First-principles data

Within r2SCAN, a (111)-oriented surface of InNi2Sc (Fm-3m) (Ni-terminated, with In beneath and, on the other side, Sc-terminated, with Ni beneath) is found to have an average surface energy of 1.68 J m⁻² and a mean tensile surface stress averaged over in-plane directions of 1.5 N/m.
A (010)-oriented surface of La5O7Se6V3 (Pmmn) (LaVOSe2-terminated, with O beneath and, on the other side, O-terminated, with LaOSe beneath) was studied in r2SCAN, where its average surface energy equals 0.85 J m⁻² and its mean tensile surface stress averaged over in-plane directions equals 2.1 N/m.
Within r2SCAN, a (110)-oriented surface of SiZr2 (I4/mcm) (Zr-terminated, with 2 Si beneath and, on the other side, terminated by 2 Zr, with Zr beneath) is found to have an average surface energy of 2.32 J m⁻² and a mean tensile surface stress averaged over in-plane directions of 1.9 N/m.
Within r2SCAN, the (101) surface of Ta6MoIr (I4/mmm) (ending in Ta over Ta and Mo and, on the other side, ending in Ta over Ir) is found to have an average surface energy of 3.10 J m⁻² and a mean tensile surface stress averaged over in-plane directions of 2.5 N/m.
A (100)-oriented surface of Ca4Fe9O17 (C2) (FeO-terminated, with 2 O, FeO and CaO beneath and, on the other side, terminated by 2 O, with Ca beneath) was studied in r2SCAN, where its average surface energy equals 1.24 J m⁻² and its mean tensile surface stress averaged over in-plane directions equals 0.6 N/m.
Within r2SCAN, a (110)-oriented surface of ordered GaAs0.25P0.75 (P-43m) (Ga2P2-terminated, with Ga2AsP beneath and, on the other side, Ga2AsP-terminated, with Ga2P2 beneath) is found to have an average surface energy of 0.85 J m⁻², an unoccupied surface-state depth (Ec − Ess) of 0.33 eV and a mean tensile surface stress averaged over in-plane directions of 0.6 N/m.
Within r²SCAN+rVV10, a (112)-oriented surface of Ag2MgSe4Sn (I-4) (terminated by 3 Se (out of 4 Se), with Ag2MgSn beneath and, on the other side, terminated by Se (out of 4 Se), with Ag2MgSn beneath) is found to have an average surface energy of 0.60 J m⁻², a position of filled surface states above the valence band edge of 0.41 eV and a mean tensile surface stress averaged over in-plane directions of 0.0 N/m.
Within r2SCAN, a (10-11)-oriented surface of AlPdTi (P63/mmc) (Al-terminated, with Ti beneath and, on the other side, Pd-terminated, with Ti beneath) is found to have an average surface energy of 2.01 J m⁻² and a mean tensile surface stress averaged over in-plane directions of 1.6 N/m.
A (100)-oriented surface of AsCrPd5 (P4/mmm) (CrPd2-terminated, with Pd3As beneath and, on the other side, Pd3As-terminated, with CrPd2 beneath) was studied in r2SCAN, where its average surface energy equals 1.49 J m⁻² and its mean tensile surface stress averaged over in-plane directions equals 1.4 N/m.
Within r2SCAN, a (100)-oriented surface of Co2CuNi3 (P4/mmm) (Co2Cu-terminated, with 3 Ni beneath and, on the other side, terminated by 3 Ni, with Co2Cu beneath) is found to have an average surface energy of 2.44 J m⁻² and a mean tensile surface stress averaged over in-plane directions of 1.5 N/m.
A (010)-oriented surface of BLa5O13Si2 (Pm) (terminated by a half-occupied layer of La, with 2 O beneath) was studied in r2SCAN, where its average surface energy equals 0.91 J m⁻² and its mean tensile surface stress averaged over in-plane directions equals 0.7 N/m.
Within r2SCAN, a (001)-oriented surface of Co4Mn3Si (I4/mmm) (MnSi-terminated, with 2 Co beneath and, on the other side, terminated by 2 Co, with 2 Mn beneath) is found to have an average surface energy of 2.29 J m⁻² and a mean tensile surface stress averaged over in-plane directions of 2.1 N/m.
The (11-20) surface of La3Pd4 (R-3) (ending in La over Pd and, on the other side, ending in 2 Pd over La) was studied in r2SCAN, where its average surface energy equals 1.02 J m⁻² and its mean tensile surface stress averaged over in-plane directions equals 0.8 N/m.
Within r2SCAN, a (100)-oriented surface of AgLi2Pb (F-43m) (LiPb-terminated, with LiAg beneath and, on the other side, LiAg-terminated, with LiPb beneath) is found to have an average surface energy of 0.79 J m⁻² and a mean tensile surface stress averaged over in-plane directions of 0.6 N/m.
Within r2SCAN, a (10-11)-oriented surface of BaIrO6Sb (P312) (terminated by 2 O, with Sb beneath and, on the other side, terminated by 2 O, with Ir beneath) is found to have an average surface energy of 0.80 J m⁻², a position of filled surface states above the valence band edge of 0.15 eV and a mean tensile surface stress averaged over in-plane directions of 0.5 N/m.
A (11-20)-oriented surface of Al3GeNi4 (R3) (Al-terminated, with NiGe beneath and, on the other side, Al-terminated, with NiAl beneath) was studied in r2SCAN, where its average surface energy equals 1.92 J m⁻² and its mean tensile surface stress averaged over in-plane directions equals 2.6 N/m.